Calculated properties

With r²SCAN, we obtain for an O atom (bonded to 2 In and 1 Zn; 3.76 Å from the defect) at interstitial H (charge -1; as a hydroxyl; nearest metals Ga at 2.3 Å, Ga at 2.6 Å, In at 2.9 Å, Ga at 2.9 Å and Zn at 3.0 Å) in melt-quenched amorphous InGaZnO4 (quench rate 270 K/ps) (remark: such values missed their lab check; a learned potential made the glass; metals trap two of the electrons, and in HSE06 such forms are almost never as stable as charge +1; includes a lasting rearrangement of the glass) a ¹⁷O quadrupole coupling C_Q (eQV_zz/h) of 5.66 MHz and an electric field gradient asymmetry parameter of 0.17.

Calculations on the reaction OH* + CF3COOH → O2CCF3* + H2O on amorphous HfO2 with 6.7 OH per 100 Å² of surface (1.19 nm² periodic slab model) with optB88-vdW//r2SCAN+rVV10 (remark: not checked against measurements; one patch of a glass that a learned potential made) yield an energy of the adsorbed products relative to the separated reactants of -1.58 eV, an E(separated products) − E(separated reactants) of -0.88 eV and a desorption energy of the gaseous by-product of 0.70 eV.

With transition-state theory on r2SCAN+rVV10, we obtain for isolated Nb_ad on pseudomorphic Nb_2ML/Mo(110) (remark: not checked against measurements; functionals disagree on its spin; the added element's arrangement is assumed) a hop frequency per pathway in the easiest direction at 25 °C of 2.2e+09 s⁻¹, a hop frequency per pathway in the easiest direction at 100 °C of 8.6e+09 s⁻¹ and a hop frequency per pathway in the easiest direction at 250 °C of 4e+10 s⁻¹.

With transition-state theory on optB88-vdW//r2SCAN+rVV10, we obtain for the reaction [C4H9S]* + Hf(OiPr)4 → OiPr* + [C4H9S]Hf(OiPr)3 (Hf(OiPr)4 = tetraisopropoxohafnium) at a full inhibitor layer of butanethiol (bound by BuSH → C4H9S* + ½ H2; 5.7 per nm²) on clean ruthenium (0001) surface (1.57 nm² supercell, gas pressure 10 Pa) (remark: not checked against measurements; a structure isn't fully relaxed; a surface atom is drawn up, over an unknown barrier; an inhibitor lifts off the surface, over an unknown barrier; from a constrained structure, not a true saddle; with estimated vibrations) a log10[k(250 °C)/s⁻¹] for the adsorbed precursor state reacting of -51.1.

With PBEsol ΔSCF on r2SCAN+rVV10 geometries, we obtain for an Al atom (in C4H10AlO; bonded to O and C, and to O of the surface) of reacted AlMe2(OiPr) (split into C4H10AlO (on O) and CH3 (on Si)) on amorphous SiO2 with 4.1 OH per nm² (coverage 0.69 per nm²) (remark: its lab check passed, but had no case like this; one small patch, and a learned potential made the glass; the surface is metastable, as it has a lower form; its calibration, in a metal, may not carry over; other products may be lower) a BE(Al 2p3/2) relative to E_vac of the surface prior to adsorption (single-line experimental calibration) of 80.12 eV.

Calculations on the band of the antisymmetric deformation of CH3 bonded to N (mixed with the antisymmetric deformation of CH3 bonded to C; the lower in wavenumber of 2 such; 3 modes per cell) at the reacting site after the step O-H* + Hf(NEtMe)4 → O-Hf(NEtMe)3* + HNEtMe on Si(100)-(2×1) surface made up of H–Si–Si–OH dimers with all OH groups on one side of the row (slab model with a cell area of 1.2 nm²) with r2SCAN+rVV10 (remark: the product may have lower forms) yield a harmonic wave number of the lowest-energy mode in the band of 1431 cm⁻¹ and a highest harmonic normal-mode frequency within the band of 1462 cm⁻¹.

Calculations on P on C's site next to interstitial O in 4H-SiC (P63mc) (4H polytype, charge -1, on the C site with 4 Si at 1.89 Å, atom: P with 4 Si at 2.14 to 2.19 Å, part of the defect) with r2SCAN ΔSCF (remark: such values missed their lab check, which had only other elements) yield a P 2p BE shift referenced to the phosphorus-on-silicon defect with charge +1 of -4.04 eV, an initial-state term of ΔEB(P 2p) (reference: P on the Si site, defect charge +1) of -3.94 eV and a final-state relaxation contribution to the P 2p BE shift (reference: P on the Si sublattice at charge +1) of -0.10 eV.